First-principles data

Pr₂H₂Br₃Cl (space group P3m1, trigonal); r²SCAN+rVV10; distance between the nearest praseodymium and hydrogen atoms: 2.31 Å; distance between the nearest praseodymium and chlorine atoms: 2.90 Å; distance between the nearest hydrogen and bromine atoms: 3.03 Å; distance between the nearest praseodymium and bromine atoms: 3.03 Å